Formula	Space group	Functional	Lowest optical phonon at the zone centre (negative if imaginary) [cm⁻¹]
AuSn2Sb	R3m	PBEsol	69.90